{"formula": "bare m-HfO₂(001) surface", "case": "ordered monolayer of the phosphonic acid C10H6F17O3P (R-PO(OH)2 → RPO3H* + H*, R = 1H,1H,2H,2H-perfluorodecyl, H* on a surface anion), 3.79 molecules per nm², 1 per cell", "xc": "rev-vdW-DF2", "remark": "includes a rearrangement of the surface", "n(gauche) for the tail bonds [per cell]": 0, "average number of bonds anchoring the adsorbate to the surface [per molecule]": 3, "average O(molecule)–Hf(surface) bond distance [Å]": 2.30}
{"formula": "bare m-ZrO₂(1̄11) surface", "case": "ordered monolayer of the amine C12H27N (R-NH2 → RNH2*, R = dodecyl), 2.25 molecules per nm², 1 per cell", "xc": "rev-vdW-DF2", "n(gauche) for the tail bonds [per cell]": 0, "average number of bonds anchoring the adsorbate to the surface [per molecule]": 1, "N(molecule)–Zr(surface) bond length [Å]": 2.39}